First-principles data

With r²SCAN+rVV10, we obtain for HF/a-HfO$_2$ at 5.0 HF adsorbed per nm², with 6.7 OH per nm² before adsorption (1.20 nm² surface cell) (remark: a rebuilt layer, which a real surface needn't reach; from a provisional projection; one patch of a glass that a learned potential made) an arithmetic mean of the H-O ICOHP over added H atoms bonded to 1 O of -9.19 eV and an average H–O ICOBI of added H atoms coordinated to 1 O of 0.73.